Formula & Symmetry & System & Method & Remark & Average volume per atom [Å³ per atom] \\
\hline
Mg$_{8}$Ir$_{2}$MnCu & #89 & - & DFT-HSE06 & not the ground state & 19 \\
orthorhombic NiPtSi$_2$ & Pmc2$_1$, #26 & - & DFT-PBEsol & - & 13 \\
tetragonal Ge$_4$AsP$_3$ & I4mm, #107 & P = 6 GPa & vdW-DF3-opt1 & - & 17 \\
anti-ThCr2Si2-type BiGd$_2$O$_2$ & - & - & BEEF-vdW & - & 22 \\
tetragonal Y$_2$O$_2$ClI & P4mm, #99 & - & mBEEF & - & 23 \\
cubic RuY & Pm-3m, #221 & - & PET-OMAD-S (machine-learned potential) & - & 19 \\
CdCoNiPb & F-43m & - & LAK & - & 18 \\
tetragonal Ga$_2$CuAg & I4/mmm, #139 & - & DFT-r2SCAN & - & 15 \\
Ca3MgCuAg & I4/mmm & - & r2SCAN+SOC & - & 26 \\
hexagonal Pb$_2$PtRhTi$_2$ & P-6m2, #187 & - & DFT-PBEsol & - & 18 \\
monoclinic AlZnFe$_3$Ca & P2/m, #10 & - & r2SCAN+rVV10 & - & 16 \\
monoclinic GaSiTe & C2/m, #12 & - & r2SCAN+rVV10 & - & 27 \\